Within r2SCAN with HSE06 band edges, an Au substitutional on C in 3C-carborundum (space group F-43m) (at the chemical-potential limit giving the lowest formation energy, Δμ(Au) = -0.02 eV, Δμ(C) = -0.59 eV (elemental references)) (remark: not converged with the cell's size; an unsure finite-size correction; not checked against measurements) is found to have a formation energy (charge +3, Fermi level at VBM) of 1.44 eV.

interstitial H near the interface of amorphous HfO2 on amorphous InGa3Zn2O8 (0.2 Å into the amorphous InGa3Zn2O8 from interface 1, bonded to 1 O at charge +1, bonded to 1 Hf + 1 Zn at charge -1, Fermi level at the VBM of amorphous InGa3Zn2O8, against H2 molecules) was studied in HISS (remark: one site in one model; not checked against measurements), where its E_form(q = +1) equals -4.29 eV, its E_form(q = 0) equals 2.33 eV and its E_form(q = -1) equals 5.12 eV.

the CF3C(O)O adsorbate on Cu(111) was studied in rev-vdW-DF2, where its nearest-neighbour O_ads–Cu_surf distance equals 2.01 Å, its O–C bond length in the adsorbate equals 1.26 Å, its adsorbate C–C bond length equals 1.55 Å and its d_max(C-F) within the adsorbate equals 1.36 Å.

Within RPBE ΔSCF on r2SCAN+rVV10 geometries, an N atom (bonded to 2 H and N) of gaseous methylhydrazine (MeNHNH2) (isolated, in vacuum) is found to have a N 1s binding energy (referenced to the vacuum level, calibrated to one measured line) of 405.64 eV and a N 1s chemical shift referenced to the nitrogen atom bonded to 3 H in the free NH3 molecule of 0.12 eV.

Within transition-state theory on ωB97M-V//r2SCAN+rVV10, dicarbonyl(cyclopentadienyl)cobalt adsorbed on methylated amorphous SiO2 as a model for SiOCH, with 2.8 Si–CH3 nm⁻² and 1.4 OH nm⁻² (1.45 nm² supercell) (remark: not checked against measurements; one patch of a glass that a learned potential made; the slab may have a lower form) is found to have an Ea(molecular desorption, 250 °C) in the Arrhenius rate law of 0.69 eV, a log10 of the molecular desorption rate constant in s⁻¹ at 150 °C of 9.3, a log10 of the molecular desorption rate constant in s⁻¹ at 250 °C of 10.9, a log10 of the molecular desorption rate constant in s⁻¹ at 350 °C of 11.9 and a log10 of the molecular desorption rate constant in s⁻¹ at 450 °C of 12.7.

Within RPBE//rev-vdW-DF2, the reaction Rh(CH2CHCH2)2* + H* → Rh(CH2CHCH2)* + CH3CHCH2* on Rh(111) (remark: the saddle is only one stage's, and another may be higher; DFT didn't follow the whole path) is found to have an activation barrier from reactants adsorbed at infinite separation of 0.78 eV.

A C atom (bonded to H and 2 C; one of 4 alike) of intact adsorbed benzotriazole on O(2×2)/Ru(0001) surface with hcp-site O at 1/4 ML coverage (surface coverage 0.99 nm⁻²) was studied in RPBE ΔSCF on r2SCAN+rVV10 geometries (remark: not checked against measurements), where its core-level C 1s binding-energy shift (relative to C bonded to H and 2 C in gaseous benzotriazole, 1.38 and 1.40 Å from its heavy neighbours, after adding the adsorbate-free surface's work function) equals -1.50 eV.

Within ωB97M-V/SMD//B3LYP-D4, the sixth transition state in the aqueous cleavage of the Si-N bond of Si(NH2)3-NHSiH3 (a cluster model of silicon nitride) by HF with HCl (3 further explicit waters, etchant at 1 mol/L, its parts already together, associative path; at this point: Si-N breaks) is found to have a Si–N(leaving group) Wiberg bond index of 0.13, a q_IAO(central Si) of 1.81 e and an IAO-derived partial atomic charge on the N being displaced of -1.00 e.

A Cl atom (bonded to Al; one of 3 alike) of intact adsorbed AlCl3 on amorphous Si3N4 with 4.3 NH2 and 4.3 NH per nm² (coverage 0.86 per nm²) was studied in r2SCAN ΔSCF on r2SCAN+rVV10 geometries (remark: not checked against measurements; one small patch, and a learned potential made the glass; the surface is metastable, as it has a lower form), where its EB(Cl 2p3/2) − EB(Cl 2p3/2, Cl bonded to Al in AlCl3 gas) equals -3.42 eV, its initial-state component of the Cl 2p3/2 binding energy shift with respect to Cl bound to Al in gaseous AlCl3 equals -2.28 eV and its Cl 2p3/2 core-level shift minus its initial-state part, relative to Cl bonded to Al in gas-phase AlCl3 equals -1.14 eV.

A Ga atom (bonded to 4 O; 2.43 Å from the defect) at an O vacancy holding one H (charge -1; as H on metal; the missing O was bonded to 3 Ga; nearest metals Ga at 1.9 Å, Ga at 2.4 Å, Ga at 2.5 Å, Ga at 2.7 Å and Zn at 3.4 Å) in amorphous phase of InGaZnO4 (3 K/ps quench) was studied in r²SCAN (remark: not checked against measurements; a learned potential made the glass; it may ionize in a larger cell; metals trap two of the electrons, and in HSE06 such forms are almost never as stable as charge +1; without the cell's charged background, about 0.2 eV higher per unit of positive charge; with the core hole its sign may differ), where its initial-state ΔBE(Ga 1s) vs. the Ga mean in the defect-free film equals 0.09 eV and its Ga 1s BE shift (initial state only, same atom, defective minus pristine) equals 0.12 eV.

Within harmonic transition-state theory on RPBE//rev-vdW-DF2, the reaction Hf(N(CH3)2)3N* → Hf(N(CH3)2)3* + N* on Hf/N-terminated HfN(100) (remark: the program warned about an electronic state) is found to have a decadic logarithm of the forward rate coefficient in s⁻¹ at 200 °C of -21.5, a decadic logarithm of the forward rate coefficient in s⁻¹ at 300 °C of -15.6, a decadic logarithm of the forward rate coefficient in s⁻¹ at 400 °C of -11.4 and a log10 of the reverse rate constant in s⁻¹ at 300 °C, per site at unit coverages of 7.7.

an isolated pair of neutral O and Ru atoms (lowest electronic state found, relative to the separate atoms) was studied in scalar-relativistic LDA (remark: not checked against measurements), where its E_int at R = 0.45 Å equals 950.2 eV, its E_int at R = 0.5 Å equals 703.2 eV, its E_int at R = 0.6 Å equals 381.9 eV, its E_int at R = 0.7 Å equals 203.8 eV, its E_int at R = 0.8 Å equals 109.1 eV and its E_int at R = 0.9 Å equals 58.13 eV.